According to DFT (LDA), Te4O4SeS3 in No. 8 (remark: doubtful: it includes the strain energy of another functional's geometry) has a mixing energy relative to TeOSe and TeOS in the P21/m structure of 3.924 meV/atom.